DFT results

Compound, Symmetry, Case, Functional, Remark, ⁶⁹Ga quadrupolar coupling constant C_Q [MHz]
wurtzite GaN, P63mc, "Ca on Ga's site next to interstitial H, charge +1, spin 1/2, about C1 symmetry, nucleus: Ga with 4 N at 1.93 to 1.95 Å, 4.69 Å from the atom with the most spin", DD-PBE0 on HSE06 geometries, "the sign means little, as η is near 1", -5.90